At the r2SCAN level, Zn3Ga4Al [R-3m] shows an interband ε_2 at 0.5 eV of 71, an interband ε_2 at 0.75 eV of 49, an interband ε_2 at 1 eV of 40, an interband ε_2 at 1.25 eV of 43, an interband ε_2 at 1.5 eV of 32 and an interband ε_2 at 2 eV of 24.

At the r2SCAN level, orthorhombic Ga₃Sc₂ [Fdd2] shows an interband ε_2 at 3 eV of 15 and an interband ε_2 at 5 eV of 12.

According to r2SCAN, Pd3In [Pm-3m] has an interband ε_2 at 0.5 eV of 31, an interband ε_2 at 0.75 eV of 23, an interband ε_2 at 1 eV of 26, an interband ε_2 at 1.25 eV of 22, an interband ε_2 at 1.5 eV of 33 and an interband ε_2 at 2 eV of 25.

According to r2SCAN, cubic InHo [Pm3̄m] has an interband ε_2 at 0.5 eV of 7.3, an interband ε_2 at 0.75 eV of 15, an interband ε_2 at 1 eV of 33, an interband ε_2 at 1.25 eV of 45, an interband ε_2 at 1.5 eV of 36 and an interband ε_2 at 2 eV of 26.